DFT results

## IrSn2 in Fm-3m, Pt dopant on an Ir site, 1 out of 8
mBEEF results
remark: doubtful: it includes the strain energy of another functional's geometry
substitution energy: -0.8 eV

## stannite Cu2ZnGeS4 in I-42m, Ir substituting for Zn, 1 in 4
r2SCAN+D3(BJ)-ATM+SOC results
substitution energy: 2.9 eV

## In3GaAs4 in Amm2, Ge dopant on an In site (site 2 of 4), 1 out of 12
DFT (LDA) results
remark: doubtful: it includes the strain energy of another functional's geometry
substitution energy: 0.9 eV

## Ga6PAs5 in P31m, S dopant on an As site (site 2 of 2), 1 out of 15
DFT-PBEsol results
remark: doubtful
substitution energy: 0.1 eV

## TaIr in Pmma, Ge substituting for Ir (site 1 of 2), 1 in 12
DFT (LDA) results
remark: doubtful: it includes the strain energy of another functional's geometry
substitution energy: 1.1 eV

## Nb6IrSn in Pm-3, As dopant on a Sn site, 1 out of 4
PET-OMat-S (machine-learned potential) results
substitution energy: -0.9 eV

## Sr3PdP4 in Immm, Na dopant on a Sr site (8-fold site), 1 out of 12
DFT (r2SCAN) results
substitution energy: 2.0 eV

## YbPdTl in P31m, Zn substituting for Tl, 1 in 9
r2SCAN-L results
remark: doubtful: it includes the strain energy of another functional's geometry
substitution energy: -0.1 eV

## Ca2MgAu3Al4 in C222, Pb dopant on an Al site (site 1 of 3), 1 out of 12
DFT (r2SCAN) results
substitution energy: 1.2 eV

## SnGe3Si2N8 in R-3m, Sb dopant on a Si site, 1 out of 4
DFT (r2SCAN) results
substitution energy: 4.7 eV

## Hf3S3Se2Te in P3m1, P dopant on a Te site, 1 out of 4
TM results
remark: doubtful: it includes the strain energy of another functional's geometry
substitution energy: 0.9 eV

## Ca3SiO in Imma, Hf dopant on a Ca site (10-fold site), 1 out of 18
DFT-PBEsol results
substitution energy: 1.8 eV